{"compound": "Al5InZn4S12", "space_group": "No. 1", "method": "DFT-HSE06", "heat of formation [eV per atom]": -1.1}
{"compound": "GaPtPd", "space_group": "No. 62", "method": "DFT-r2SCAN", "heat of formation [eV per atom]": -0.6}